Simulation summary

At the DFT-r2SCAN level, O vacancy close to the Si(001)/SiO2 interface (0.1 Å into the Si from interface 1, total charge 0, reaction: Si-Si + HCl → Si-Cl + H-Si) (remark: one path at one site in one model; not checked against measurements) shows a barrier for the forward reaction of 1.08 eV, a reverse reaction barrier of 0.78 eV and a reaction energy, ΔE of 0.30 eV.